hexagonal La2O3 (space group P-3m1), Y at the La position (Y_La), Δμi = 0 for all elements, relative to the elemental phases; rev-vdW-DF2 with HSE06 band edges (remark: not checked against measurements); formation energy with Fermi level in mid gap -0.12 eV; most stable charge with Fermi level in mid gap 0.00 e
Bi7Cu4S12 (space group C2/m), r2SCAN-optimized geometry with lattice parameters b < c < a; HSE06 + Boltzmann transport with a constant mean free path (remark: the same calculation in r2SCAN missed its lab check; so anisotropic that a polycrystal's value can lie far from the mean); apparent carrier density from the size of the mean Hall coefficient at 295 K 0.0656 ×10²² cm⁻³; Hall mobility at 295 K per nm of mean free path 11.3 cm²/(V s)